DFT results

Task: estimate the r2SCAN+rVV10 with HSE06 band edges result for a LaPd3 (100) (Pm-3m)/NaTlO2 (10-14) (R-3m) Schottky contact (remark: this method failed a lab check: a barrier's change between two metals on one substrate).
Answer: n-type barrier height -0.667 eV and p-type barrier height 2.49 eV

Task: estimate the r2SCAN+rVV10 result for the PdAs2 (100) (Pa-3)/W (110) (Im-3m) interface.
Answer: interfacial work of separation 3.29 J/m^2, closest atomic contact across the interface 2.46 angstrom and interfacial contact potential 0.206 eV

Q: What does r2SCAN+rVV10 give for the Pt (100) (Fm-3m)/Ga3PO7 (11-20) (R3m) interface (remark: this method failed a lab check: work of separation)?
A: The interfacial work of separation is 1.86 J/m^2.

Q: What does r2SCAN+rVV10 give for the ZrTe5 (010) (Cmcm)/LiNbO2 (0001) (P6_3/mmc) interface (remark: this method failed a lab check: work of separation)?
A: The interfacial work of separation is 0.498 J/m^2.